tetragonal GdAu2 (I4/mmm) by DFT-r2SCAN → volumetric mass density 14.24 g/cc, formation energy with respect to competing phases -64 meV/atom, cohesive energy (E_coh) 4.47 eV per atom, D(EF) 0.40 per eV per atom
Zr4CuGe (P4/mcc), (102) surface by DFT-r2SCAN → E_surf 1.90 J/m^2
(2 1 0)-oriented orthorhombic YGaN2 surface (Pna2_1) by DFT-r2SCAN → E_surf 1.39 J/m^2
trigonal W(N3)6 (P-3) by DD-RSH-CAM with spin-orbit coupling → calculated energy gap 3.86 eV